Calculated properties

Formula	Case	Functional	Remark	Result
a-TiO2 with an OH site density of 4.1 sites/nm²	reaction Ru(EtCp)2 → Ru(EtCp)* + EtCp* (Ru(EtCp)2 = bis(ethylcyclopentadienyl)ruthenium), slab cell with a surface area of 1.46 nm²	rev-vdW-DF2//r²SCAN+rVV10	r2SCAN+rVV10 missed its lab check on barriers; a higher saddle may lie on the way; one patch of a glass that a learned potential made; the saddle covers only part of the step; the saddle may be that of another motion	barrier height measured from the adsorbed state 3.10 eV; apparent activation energy relative to the separated reactants 2.01 eV
methylated amorphous SiO2 as a model for SiOCH, with 2.8 Si–CH3 nm⁻² and 1.4 OH nm⁻²	reaction O-H* + APTES → O-Si(OEt)2(C3H8N)* + EtOH (APTES = (3-aminopropyl)triethoxysilane), slab cell with a surface area of 1.45 nm²	HSE06-D3(BJ)//r²SCAN+rVV10	r2SCAN+rVV10 missed its lab check on barriers; one patch of a glass that a learned potential made; the slab may have a lower form	barrier height measured from the adsorbed state 1.33 eV; apparent activation energy relative to the separated reactants -0.23 eV
MgSiO3 (amorphous)	reaction Si-O + H2O → Si-OH + H-O of one molecule with one Si-O bond, at one 1.55 Å bond between the attacked Si (bonded to 4 O) and the leaving O (bonded to 1 Si and 1 Mg, bond angle 151°), selected for its low transition state	r²SCAN+rVV10	barely checked against measurements; a learned potential made the glass; other bonds change too; probably about 0.2 eV too low, to judge by coupled cluster on molecules; the search is unsure in glasses with a metal; includes the molecule's move from another atom, where it may react more easily; the attacked bond doesn't fully break	activation energy relative to the molecule's lowest-energy state next to the bond 0.49 eV
H-covered Si(001)-2×1, strained by −3.0% in its plane	reaction Ge2H6(g) + H* → GeH3* + GeH4(g) (exchange with a surface group; the two bonds swap partners) at a surface Si atom, 2.22 nm² cell	RPBE//r²SCAN+rVV10	not checked against measurements; a lower path may exist	ΔE‡ (from the adsorbed state) 2.67 eV; TS energy vs. separated reactants 3.09 eV; activation energy of the reverse reaction starting from the adsorbed products 2.85 eV; overall reaction barrier, maximum energy rise from any state to a subsequent state, including product desorption 3.09 eV